* gas-phase dissociative electron attachment e⁻ + Ta(NtBu)F → Ta(NtBu) + F⁻: ωB97M-V//ωB97X-D3(BJ) (remark: not checked against measurements; spin-contaminated) thermochemical threshold E_th(0 K) 2.81 eV